{"compound": "m-ZrO2 (110) slab in vacuum (P21/c, 6 cation layers)", "system": "zero adsorbate coverage", "method": "LDA on r²SCAN+rVV10 geometries", "remark": "not checked against measurements", "E_surf (mean of both faces) [J/m²]": 1.6, "ΔE vs. bulk monoclinic (P21/c) [meV per cation]": 622.7, "magnitude of the vacuum-level offset between the two faces [eV]": 0.00}
{"compound": "vacuum-separated Hf0.5Zr0.5O2 (111) slab containing 5 cation planes and constructed from the non-centrosymmetric orthorhombic structure (space group Pca2_1)", "system": "polar axis c, Hf and Zr in alternate planes, with 1 × (O replaced by N on the positive face and O replaced by F on the negative face) per 45 Å² cell", "method": "r²SCAN+rVV10", "remark": "not checked against measurements", "E_surf (mean of both faces, relative to the crystal and free HF and NH3 and H2O at 0 K) [J/m²]": 1.7, "energy relative to the bulk monoclinic (P21/c) phase and free HF and NH3 and H2O at 0 K [meV per cation]": 514.7, "ΔE_bulk of the parent phase relative to the m-phase (P21/c) [meV per cation]": 38.7, "energy change from the bare film (per pair of charges put on the faces, taking up HF and NH3 and giving off H2O, negative if favorable) [eV]": 0.101, "E_vac(P+ face) − E_vac(P− face) [eV]": -0.26, "shift in bulk-based ionization potential from the bare-slab value (averaged over both surfaces) [eV]": -0.28}